N12 predicts that NiAlGe [F-43m, no. 216] (at 16 GPa) has a volume per atom of 13.0 Å^3/atom.